{"formula": "[FeCl(H₂O)₅]⁺ cation in water", "case": "OC-6 geometry, quintet", "xc": "ωB97M-V/SMD//B3LYP-D4 with no outer waters", "Wiberg bond order of the Fe–Cl bond": 0.35, "lowest Fe–O(H2O) WBI": 0.13, "max Wiberg BO for Fe–aqua bonds": 0.15}